First-principles data

Crystal, Case, Method, Remark, Result
adsorbate-free Mo(110), "N atom (bonded to 2 H and C, and to Mo of the surface; donating an H bond to O) of intact adsorbed (3-aminopropyl)triethoxysilane, at a coverage of 0.65/nm²", RPBE ΔSCF on r2SCAN+rVV10 geometries, not checked against measurements, "core-level N 1s binding-energy shift (relative to N bonded to 2 H and C in gaseous APTES, after adding the adsorbate-free surface's work function) 0.06 eV"
adsorbate-free Ta(110), "N atom (in C2H6N; bonded to 2 C, and to 2 Ta of the surface) of the adsorbed product of the step Hf(NMe2)4 → Hf(NMe2)3* + NMe2*, at a coverage of 0.81/nm²", r2SCAN ΔSCF on r2SCAN+rVV10 geometries, not checked against measurements; the product may have lower forms, "BE(N 1s) + Φ(adsorbate-free surface) − BE(N 1s, N bonded to 2 C and Hf in Hf(NMe2)4 gas) 0.52 eV; initial-state contribution to ΔEB(N 1s), referred to the vacuum level by adding the adsorbate-free slab's work function, relative to the N site with one Hf and 2 C neighbors in Hf[N(CH3)2]4(g) 2.75 eV; final-state (screening) part of the N 1s shift (relative to N bonded to 2 C and Hf in gaseous Hf(NMe2)4, after adding the adsorbate-free surface's work function) -2.23 eV"
"hydroxylated bixbyite In2O3(111), with 3.4 bridging OH per nm²", "N atom (in C4H13N2OSn; bonded to 2 C and Sn, and to In of the surface) of the adsorbed product of the step O-Sn(NMe2)3* + H2O → O-Sn(NMe2)2(OH)* + HNMe2 (earlier: Sn(NMe2)4 binds at O-H and loses NMe2 as HNMe2), coverage 0.56 per nm²", HSE06 ΔSCF on r2SCAN+rVV10 geometries, not checked against measurements; the product may have lower forms, N 1s core-electron binding energy shift (ΔCEBE) relative to N attached to 2 C and one Sn in gaseous Sn(N(CH3)2)4 -0.80 eV
(010)-oriented monoclinic HfO2 between two (001)-oriented TiN electrodes, N atom (bonded to 5 Ti at 2.09 to 2.21 Å and 1 Hf at 2.16 Å; 3.0 Å from the defect's centre; in the electrode's outer plane) at F on N's site (in the electrode's outer plane) in a stack, PBEsol ΔSCF on r2SCAN geometries, "atoms' shifts narrowly missed their lab check; one small model of the interface; the stack has a lower, rebuilt form", N 1s binding energy shift with respect to the same atom without the defect 0.19 eV; initial-state term of ΔEB(N 1s) relative to the same atom in the defect-free model 0.12 eV; final-state component of the N 1s CLS vs. the same atom in the defect-free cell 0.07 eV